Simulation summary

* magnesium cadmium zinc oxide (MgCdZn2O4) (Pm, monoclinic): DFT (PBEsol) effective mass of electrons 0.27 m_0
* BiMn2AsO6 (R3): DFT (PBE) atomic volume 13 Å^3/atom
* thorium hexaboride (Pm-3m, cubic), (001)-plane biaxial strain: +1.6%, cell clamped out of plane: DFT (r2SCAN) (remark: without LO-TO splitting) maximum zone-center phonon frequency (no LO-TO splitting) 1272 cm-1
* rock-salt scandium monoselenide, [111] axis strained by +2.4%, remaining dimensions unchanged: MACE-MPA-0 (machine-learned potential) energy difference ΔE with respect to the unstrained lattice 3.428 meV/atom, uniaxial stress (tension positive) 2.195 GPa
* δ-tantalum nitride (Fm-3m, cubic): DFT (PBE) mass density 15.03 g/cm^3, avg. NN distance rNN 2.209 Å, unit-cell edge length a 4.417 Å, average Ta-site bond length (6 nearest neighbors) 2.209 Å [experiment: density 15.6 g/cm³ (δ, fcc), a = 4.336 Å (δ, fcc)]
* gallium aluminum nitride (GaAl3N4) (Cm, monoclinic), -1.5% (001) biaxial strain: DFT (PBEsol) d_max from Al to its first coordination shell 1.900 Å, relative change in the (001) interplanar spacing 1.062 %
* tungsten molybdenum oxide (WMoO6) (Pm, monoclinic): rVV10 lowest optical phonon frequency at Γ (imaginary shown as negative) 81.18 cm-1
* HfWCN (P3m1, trigonal): DFT (r2SCAN) (remark: doubtful: it includes the strain energy of another functional's geometry) ΔHf -0.7 eV per atom
* magnesium iron chromium oxide (MgFeCr4O8) (Imm2, orthorhombic), under uniaxial strain of -1.5% in the [100] direction: DFT (PBEsol) highest spin magnetic moment among all atomic sites 3.525 μB
* Ca2TeO5 (C2/c, monoclinic), in the unit cell of Pb2TeO5: DFT (PBEsol) avg. NN distance rNN 2.053 Å, average Ca-site bond length (7 nearest neighbors) 2.581 Å
* Ba3BPO3 (P63/mmc), -1% biaxial strain in the (0001) plane: DFT (PBEsol) lowest optical phonon frequency at Γ (imaginary shown as negative) 49.95 cm-1, mean high-frequency relative permittivity 5.271, long-wavelength refractive index n∞ averaged over polarisation directions 2.296
* lithium iron oxide (Li2FeO2) (P-3m1, trigonal), in the unit cell of Li2MnO2: DFT (PBE) net magnetization 0.8 μB/atom
* Ti2TaNbAl12 intermetallic (Pmmm, orthorhombic): SevenNet-l3i5 (machine-learned potential) (remark: without LO-TO splitting) maximum zone-center phonon frequency (no LO-TO splitting) 341 cm-1
* TaVO5 (P21/m), -3% uniaxial strain along [100], other dimensions held: DFT (PBEsol) (remark: doubtful: the result may have an error that comes from the set-up or the analysis) effective mass of electrons 3.38 m_0
* FeWSn2 intermetallic (P2_1, monoclinic): DFT (PBE) shortest W–X distance (X in the first shell) 2.750 Å, d_max from W to its first coordination shell 3.079 Å
* Y3Si2I (P-3m1, trigonal): DFT (PBEsol) ΔHf -0.9 eV per atom